DFT-LDA run on HfP₂O₆Cl₂ (space group P3̄m1) finished: hole effective mass m_h* harmonically averaged over directions = 3.416 m₀